Computed values

Compound	Symmetry	Case	Method	Remark	Result	observed
ScPtCu2	I4/mmm	(112) surface	RPBE	-	RPBE ΔE_ads(*O) -1.11 eV; RPBE-calculated adsorption energy E_ads for CO -0.80 eV; RPBE ΔΔE_ads (O − CO) -0.308 eV	-
Co4Ir	I4/m	(121) surface	r2SCAN	-	meta-GGA (r2SCAN) adsorption energy for *H -0.587 eV; energy of adsorption of CO (r²SCAN meta-GGA) -2.14 eV; E_ads(H) − E_ads(CO) (r²SCAN) 1.56 eV	-
BaCuScSe3	Cmcm	(130) surface	r2SCAN+rVV10	-	ionisation energy 4.14 eV	-
NdCu2Si2	I4/mmm	-	r2SCAN	4f moments left out	total magnetic moment per atom 0.00 μ_B/atom	-
CuPd5Se8	C2/m	-	r2SCAN	-	crystal density 7.45 g/cm3; energy relative to competing phases 53 meV/atom; cohesive energy per atom 3.47 eV per atom; total density of states (TDOS) at EF 0.42 per eV per atom	-
MgCu5	F-43m	interstitial H	r2SCAN	-	binding energy of an extra hydrogen atom to the host lattice -0.26 eV; V(host + one H atom) − V(host) 3.1 Å^3; change in total cell magnetisation on addition of one hydrogen atom 0.00 Bohr magnetons	-
CuHg2AlS4	I-42m	(001) surface	r2SCAN+rVV10	-	ionisation energy 5.17 eV	-
BaMg2O3	Immm	-	r2SCAN+U ΔSCF	-	Ce³⁺ Stokes shift 0.18 eV	-
Ti5WRe6	Immm	-	r2SCAN	-	volume 15.0 Å³ per atom	-
Ca6TaO8	Fm-3m	(110) surface	r2SCAN	-	γ_surf 0.76 J m-2	-
Be15HgGe16P32	P-4	-	HSE06	-	crystal density 3.65 g/cm3; energy relative to competing phases 10 meV/atom	-
Mg3HgTe4	R3m	-	DD-RSH-CAM with spin-orbit coupling	-	computed band-gap energy 1.73 eV	-
BaRu3Sn6	Cmcm	-	r2SCAN	-	E_f -0.31 eV per atom	-
Ti7V(CO3)16	P-1	-	r2SCAN	the magnetic order is undecided	largest local moment 0.82 Bohr magnetons; saturation magnetic polarisation Js 0.01 T; energy of the lowest non-ferromagnetic order relative to the ferromagnetic state 0.0 meV per magnetic atom	-
MgZn2Te3	Cc	Zn self-interstitial (Zn_i)	the study of a defect (r2SCAN+rVV10, against HSE06's band edges)	-	ΔEf of the defect at midgap under optimal growth conditions for its formation 2.03 eV; formation energy of the interstitial with the Fermi level at midgap, referenced to the pure element 2.03 eV	-
Ti5WC6	C2/m	-	r2SCAN	-	meta-GGA (r2SCAN) adsorption energy for *F -0.772 eV	-
zinc titanium nitride	Pna21	(210) surface	r2SCAN+rVV10	may be polar	γ_surf 2.07 J m-2	-
Sc2NS	R-3m	-	r2SCAN	-	E_f -2.11 eV per atom	-
Ti8N5	P-4m2	-	r2SCAN+rVV10	-	crystal density 5.05 g/cm3; energy relative to competing phases 45 meV/atom; cohesive energy per atom 6.51 eV per atom; total density of states (TDOS) at EF 0.49 per eV per atom	-
Li2PtIn	F-43m	(110) surface	r2SCAN	-	γ_surf 0.93 J m-2	-
AgZn2AlTe4	I-42m	-	HSE06	-	computed smallest direct gap 2.07 eV	-
Cd4ZnTe5	I-4	(312) surface	r2SCAN+rVV10	-	VBM depth below vacuum (semi-local functional) 5.50 eV; semilocal EA 4.22 eV	-
SiAs4Se8	F-43m	-	r2SCAN+rVV10	-	crystal density 4.91 g/cm3; energy relative to competing phases 47 meV/atom; cohesive energy per atom 3.14 eV per atom	-
ZnGaPS	R3m	-	evGW0 from r2SCAN	-	minimum vertical QP gap in eigenvalue-only self-consistent GW with fixed W (evGW0) 3.10 eV	-
chalcopyrite cadmium tin diphosphide	-	-	HSE06	-	computed band-gap energy 1.14 eV	band gap 1.17 eV (chalcopyrite, direct, lowest interband transition A)
Rb2VO3	Cmcm	-	r2SCAN+U	the magnetic order is undecided	largest local moment 0.75 Bohr magnetons; saturation magnetic polarisation Js 0.11 T; energy of the lowest non-ferromagnetic order relative to the ferromagnetic state 0.0 meV per magnetic atom	-
Rb2NaAu2	C2/c	(11-1) surface	r2SCAN	-	energy of adsorption of OOH (r²SCAN meta-GGA) 1.97 eV	-
Li2B	P-3m1	-	r2SCAN	-	elastic shear modulus 22 GPa; Young's modulus 52 GPa	-
La2Pt6Al	P-3m1	(0001) surface	r2SCAN	on (0001), S next to La, H to La and Pt	ΔE‡_diss(H2S*, r²SCAN) 0.38 eV; transition-state energy ETS for dissociative adsorption of H2S (r²SCAN) -0.043 eV	-
CaLa3AlS7	P63	-	HSE06	-	volume 24.0 Å³ per atom	-
Ho2Nb3Si4	P21/c	(100) surface	r2SCAN	on (100), next to Ho, Nb and Si	activation barrier Ea for dissociative adsorption of N2(g) calculated with the r2SCAN functional 0.10 eV; r2SCAN dissociative adsorption energy of N2 (adjacent fragments) -2.46 eV	-
YPd2Si2	I4/mmm	H in an interstitial position (H_i)	PBEsol	-	binding energy of an extra hydrogen atom to the host lattice -0.32 eV; V(host + one H atom) − V(host) 1.9 Å^3; change in total cell magnetisation on addition of one hydrogen atom 0.00 Bohr magnetons	-